scalar-relativistic CCSD(T) gives an isolated I⁰–Ir⁰ atom pair (head-on impact, CM-frame energies, lowest electronic state obtained) (remark: not checked against measurements; lacks spin-orbit coupling, which matters here) a distance of closest approach (at 1 eV) of 1.966 Å, a distance of closest approach (at 3 eV) of 1.889 Å, a distance of closest approach (at 10 eV) of 1.732 Å, a distance of closest approach (at 30 eV) of 1.531 Å and a distance of closest approach (at 100 eV) of 1.273 Å. scalar-relativistic r2SCAN predicts that an isolated pair of neutral Ru and Re atoms (lowest electronic state found, head-on collision, by centre-of-mass energy) (remark: not checked against measurements; lacks spin-orbit coupling, which matters here) has a distance of closest approach (at 1 eV) of 1.685 Å, a distance of closest approach (at 3 eV) of 1.636 Å, a distance of closest approach (at 10 eV) of 1.525 Å, a distance of closest approach (at 30 eV) of 1.370 Å and a distance of closest approach (at 100 eV) of 1.157 Å. scalar-relativistic r2SCAN gives an isolated Sc⁰–Nb⁰ atom pair (head-on impact, CM-frame energies, lowest electronic state obtained) (remark: not checked against measurements) a distance of closest approach (at 1000 eV) of 0.572 Å and a distance of closest approach (at 3000 eV) of 0.3924 Å. scalar-relativistic PBE0 gives an isolated pair of neutral Ti and Ir atoms (lowest electronic state found, head-on collision, by centre-of-mass energy) (remark: not checked against measurements) a distance of closest approach (at 300 eV) of 0.846 Å, a distance of closest approach (at 1000 eV) of 0.632 Å and a distance of closest approach (at 3000 eV) of 0.4519 Å. scalar-relativistic r2SCAN predicts that an isolated Ar⁰–Ga⁰ atom pair (head-on impact, CM-frame energies, lowest electronic state obtained) (remark: not checked against measurements) has a distance of closest approach (at 1000 eV) of 0.513 Å and a distance of closest approach (at 3000 eV) of 0.3408 Å. scalar-relativistic PBE0 predicts that an isolated pair of neutral Pd and Ag atoms (lowest electronic state found, head-on collision, by centre-of-mass energy) (remark: not checked against measurements) has a distance of closest approach (at 1 eV) of 2.038 Å, a distance of closest approach (at 3 eV) of 1.909 Å, a distance of closest approach (at 10 eV) of 1.699 Å, a distance of closest approach (at 30 eV) of 1.467 Å, a distance of closest approach (at 100 eV) of 1.191 Å and a distance of closest approach (at 300 eV) of 0.938 Å. scalar-relativistic Hartree-Fock predicts that an isolated pair of neutral Sr and Au atoms (lowest electronic state found, head-on collision, by centre-of-mass energy) (remark: not checked against measurements) has a distance of closest approach (at 1000 eV) of 0.719 Å and a distance of closest approach (at 3000 eV) of 0.524 Å. scalar-relativistic Hartree-Fock gives an isolated Ba⁰–Ta⁰ atom pair (head-on impact, CM-frame energies, lowest electronic state obtained) (remark: not checked against measurements) a distance of closest approach (at 300 eV) of 1.019 Å, a distance of closest approach (at 1000 eV) of 0.757 Å and a distance of closest approach (at 3000 eV) of 0.557 Å.